HSE06 run on α-Al2O3 in R-3c, interstitial Co, charge +2, spin 3/2, about Ci symmetry, nucleus: Al with 6 O at 1.82 to 1.99 Å and 1 Co at 2.25 Å, 2.25 Å from the atom with the most spin, mean of 2 alike (remark: the isotropic part lacks core polarization) finished: principal ²⁷Al hyperfine value (smallest in size) = -3.35 MHz, principal ²⁷Al hyperfine value (middle in size) = -6.90 MHz, principal ²⁷Al hyperfine value (largest in size) = -6.93 MHz
HSE06 run on aluminum nitride (AlN), defect pair of hydrogen in an interstitial position and a lithium-for-aluminum substitution, charge +1, spin 1, about Cs symmetry, nucleus: Al with 4 N at 1.86 to 1.94 Å and 1 Li at 2.54 Å, 1.94 Å from the atom with the most spin, mean of 2 alike (remark: the ground state is unsure; the isotropic part lacks core polarization) finished: principal ²⁷Al hyperfine value (smallest in size) = -10.0 MHz, principal ²⁷Al hyperfine value (middle in size) = -12.8 MHz, principal ²⁷Al hyperfine value (largest in size) = -13.1 MHz